1. CdNi₂Br₆, isolated sheet, uniaxial strain of +1% in the sheet plane, transverse to the shortest primitive vector: MACE-MPA-0 (machine-learned potential) ΔE vs. the undeformed cell 0.424 meV/atom, σ_2D (uniaxial, tensile positive) 0.318 N/m
2. Al₃BN₄ (space group #215), +1.2% isotropic strain within the (001) plane: PET-OMat-S (machine-learned potential) ΔE vs. the undeformed cell 3.217 meV/atom, mean in-plane normal stress in the tension-positive convention 4.387 GPa
3. W₃MoTeSe₇ (space group #6), +3% isotropic strain within the (001) plane: PBE+D3(BJ) ΔE vs. the undeformed cell 21.76 meV/atom, mean in-plane normal stress in the tension-positive convention 4.991 GPa
4. tetragonal lead(II) titanate, -1.2% isotropic strain within the (001) plane: PBEsol ΔE vs. the undeformed cell 0.819 meV/atom, mean in-plane normal stress in the tension-positive convention -1.077 GPa
5. SnSi₃O₈ (space group #10), -0.75% axial strain in the [001] direction: rigid-ion Morse (force field) ΔE vs. the undeformed cell 0.529 meV/atom, uniaxial stress (+ tensile, − compressive) -2.468 GPa
6. InAlSb₂ (space group #160), +6.75% shear, axes [112̄0] and [0001]: LAK ΔE vs. the undeformed cell 12.02 meV/atom, shear stress τ 1.647 GPa
7. SnS₂ (stannic sulfide), isolated sheet, biaxial strain ε_∥ = +1%: MACE-MPA-0 (machine-learned potential) ΔE vs. the undeformed cell 2.328 meV/atom, mean in-plane stress (σ_xx + σ_yy)/2 (negative in compression) 0.910 N/m
8. CPb₃ (space group #115), +1% isotropic strain within the (001) plane: PBE (remark: doubtful) ΔE vs. the undeformed cell 1.136 meV/atom
9. CoPd (space group #187), +1.2% axial strain in the [112̄0] direction: MEAM (force field) ΔE vs. the undeformed cell 1.056 meV/atom, uniaxial stress (+ tensile, − compressive) 2.103 GPa
10. Cd4S3Te (space group P3m1), -3.6% biaxial strain in the (0001) plane, other dimensions held: Stillinger-Weber (force field) ΔE vs. the undeformed cell 34.16 meV/atom, mean in-plane normal stress in the tension-positive convention -6.328 GPa
11. HfZr₅N₆ (space group #10), +1.2% isotropic strain within the (001) plane: PET-OMat-S (machine-learned potential) ΔE vs. the undeformed cell 4.088 meV/atom, mean in-plane normal stress in the tension-positive convention 4.534 GPa
12. In₂Ga₂P₃As (space group #160), -1.5% isotropic strain within the (0001) plane: PBEsol ΔE vs. the undeformed cell 5.313 meV/atom, mean in-plane normal stress in the tension-positive convention -2.350 GPa
13. TaVN₂ (space group #174), +1.5% axial strain in the [0001] direction: rev-vdW-DF2 ΔE vs. the undeformed cell 4.132 meV/atom, uniaxial stress (+ tensile, − compressive) 8.633 GPa
14. Ge₃Sn (space group #115), +2.4% uniaxial deformation along [110], cell otherwise fixed: PET-OMAD-S (machine-learned potential) ΔE vs. the undeformed cell 3.744 meV/atom, uniaxial stress (+ tensile, − compressive) 1.943 GPa
15. TmLa (space group #187), +1.12% shear, axes [11̄00] and [112̄0]: MACE-MPA-0 (machine-learned potential) ΔE vs. the undeformed cell 0.160 meV/atom, shear stress τ 0.138 GPa
16. Sn2GeSi5 (space group Pm), +4.5% biaxial strain in the (100) plane: LDA ΔE vs. the undeformed cell 41.78 meV/atom, mean in-plane normal stress in the tension-positive convention 6.041 GPa
17. W₄Se₇Te (space group #6), -1.6% isotropic strain within the (001) plane: PET-OMat-S+D3(BJ) (machine-learned potential) ΔE vs. the undeformed cell 7.092 meV/atom, mean in-plane normal stress in the tension-positive convention -3.529 GPa
18. HgZnSe₂ (space group #156), +1.6% biaxial strain in (101̄0), no Poisson relaxation: PBEsol ΔE vs. the undeformed cell 4.855 meV/atom, mean in-plane normal stress in the tension-positive convention 1.937 GPa
19. Sr₂H₂ClBr (space group #99), +4.5% shear, axes [110] and [001]: PBEsol ΔE vs. the undeformed cell 3.200 meV/atom, shear stress τ 1.181 GPa
20. MgZnTe₂ (space group #156), +4.5% isotropic strain within the (112̄0) plane: CHGNet 0.3.0 (machine-learned potential) ΔE vs. the undeformed cell 16.48 meV/atom, mean in-plane normal stress in the tension-positive convention 1.922 GPa
21. Ge₂Sb₂Te₅ (GST225) (space group #8), +3% isotropic strain within the (001) plane: PBEsol (remark: doubtful) ΔE vs. the undeformed cell 15.52 meV/atom
22. PbZnSSe (space group #156), -3% axial strain in the [0001] direction: LDA ΔE vs. the undeformed cell 1.270 meV/atom, uniaxial stress (+ tensile, − compressive) -0.593 GPa
23. Mn₂SSe (space group #166), +4.5% isotropic strain within the (0001) plane: SevenNet-0 (machine-learned potential) ΔE vs. the undeformed cell 28.68 meV/atom, mean in-plane normal stress in the tension-positive convention 5.374 GPa
24. AlBN2 (space group P3m1), -0.8% biaxial strain in the (0001) plane: PBEsol ΔE vs. the undeformed cell 1.903 meV/atom, mean in-plane normal stress in the tension-positive convention -4.600 GPa
25. Mg3ZnO4 (space group Pm-3m), +0.5% uniaxial strain along [110]: PBE+D3 ΔE vs. the undeformed cell 0.206 meV/atom, uniaxial stress (+ tensile, − compressive) 1.342 GPa
26. GeSi2O6 (space group C2), +2.4% uniaxial strain along [001]: PET-OMAD-S (machine-learned potential) ΔE vs. the undeformed cell 2.098 meV/atom, uniaxial stress (+ tensile, − compressive) 2.109 GPa
27. Hf₄SeS₃Te₄, isolated sheet, biaxial strain ε_∥ = +2%: MACE-MPA-0 (machine-learned potential) ΔE vs. the undeformed cell 6.304 meV/atom, mean in-plane stress (σ_xx + σ_yy)/2 (negative in compression) 1.146 N/m
28. HfZr₂TiO₈ (space group #121), -3% biaxial strain in (110), no Poisson relaxation: MACE-MPA-0 (machine-learned potential) ΔE vs. the undeformed cell 24.16 meV/atom, mean in-plane normal stress in the tension-positive convention -12.17 GPa
29. SiBr4 (space group P21/c), -0.75% uniaxial strain along [001]: PET-MAD-S 1.6+D3(BJ) (machine-learned potential) ΔE vs. the undeformed cell 0.060 meV/atom, uniaxial stress (+ tensile, − compressive) -0.080 GPa
30. SiGe₃O₈ (space group #5), -2.4% isotropic strain within the (010) plane: PBE ΔE vs. the undeformed cell 3.001 meV/atom, mean in-plane normal stress in the tension-positive convention -1.132 GPa
31. MgCd₃Zn₂Te₆ (space group #156), +2% isotropic strain within the (0001) plane: SevenNet-l3i5+D3(BJ) (machine-learned potential) ΔE vs. the undeformed cell 5.489 meV/atom, mean in-plane normal stress in the tension-positive convention 1.320 GPa
32. GeSi₂N₄ (space group #6), -3% axial strain in the [010] direction: GFN1-xTB (tight binding) ΔE vs. the undeformed cell 10.51 meV/atom, uniaxial stress (+ tensile, − compressive) -9.602 GPa